First-principles data

Compound	Symmetry	Theory	Result
La2GaSn	P21/m, monoclinic	r2SCAN meta-GGA	magnetization 0.097 T; spin polarization at the Fermi level 32 %
K3Sr2PaO6	C2/m, monoclinic	r2SCAN shifted to the HSE06 gap	direct optical absorption onset E_onset at 1 μm⁻¹ 5.44 eV; calculated absorption onset energy minus bandgap 0.04 eV; direct optical absorption onset E_onset at 10 μm⁻¹ 6.25 eV; α_dir(589 nm) 0.00 per μm; η_max of an ideal 0.5 μm thick solar cell (direct transitions only) 0.0 %
LiBaHg2F8	P-1	r2SCAN meta-GGA	density of states at the Fermi energy including spin-orbit interaction 0.37 per eV per atom
RbNa2Fe3(P2O7)2Cl	C2/c	r2SCAN+U	dNN(P–O) 1.51 Å; dNN(Fe–O) 1.96 Å; dNN(Na–O) 2.33 Å; dNN(Fe–Cl) 2.49 Å; dNN(Rb–O) 3.14 Å